Compound, Space group, Theory, Result
DyCuOSe, "P4/nmm, no. 129", r²SCAN, C11 196 GPa; C12 55.1 GPa; C13 60.8 GPa; C33 118 GPa; C44 29.0 GPa; C66 50.7 GPa
SrCaAu10, "Pmmm, no. 47", r²SCAN, 450 nm reflectance 49 %; 550 nm reflectance 59 %; 633 nm reflectance 66 %; 650 nm reflectance 64 %
TiFePd2, "P4/mmm, no. 123", r²SCAN, imaginary dielectric function ε_2 (interband only) at 0.5 eV 31; imaginary dielectric function ε_2 (interband only) at 0.75 eV 27; imaginary dielectric function ε_2 (interband only) at 1 eV 27; imaginary dielectric function ε_2 (interband only) at 1.25 eV 31; imaginary dielectric function ε_2 (interband only) at 1.5 eV 39; imaginary dielectric function ε_2 (interband only) at 2 eV 34
CuFeV2O7, "C2, no. 5", r²SCAN+U, minimum V–O interatomic distance 1.67 Å; minimum Fe–O interatomic distance 1.95 Å; minimum Cu–O interatomic distance 2.02 Å
In3Te, "Imma, no. 74", r²SCAN+rVV10, cell volume per atom 28.4 A^3/atom
LiB(OH)4, "Pbca, no. 61", r²SCAN, m_h* (∥ a) 8.2 mₑ; m_h* (∥ c) 12 mₑ; hole effective mass along the b axis 29 mₑ
HfZrO, "P3m1, no. 156", r²SCAN, cell volume per atom 15.7 A^3/atom
K3AgTe4, Immm, r²SCAN+rVV10, number of electrons in occupied 5p states per Te atom 4.7; occupied Te 5p band center relative to the Fermi level -2.15 eV
GdRhBr6, C2, r²SCAN+rVV10, cell volume per atom 29.8 A^3/atom
Fr2MnI6, "Fm-3m, no. 225", r²SCAN+U+rVV10, average Bader volume of Fr 41.5 Å³; average Bader volume of Mn 12.2 Å³; average Bader volume of I 46.0 Å³
Rh6CuIn5, Cmmm, r²SCAN, E_form -0.45 eV atom⁻¹
Pd2Cu5Al, "Pbam, no. 55", r²SCAN, number of electrons in occupied 4d states per Pd atom 9.4; occupied Pd 4d band center relative to the Fermi level -3.72 eV; number of electrons in occupied 3d states per Cu atom 9.8; occupied Cu 3d band center relative to the Fermi level -2.93 eV; number of electrons in occupied 3p states per Al atom 2.4; occupied Al 3p band center relative to the Fermi level -4.34 eV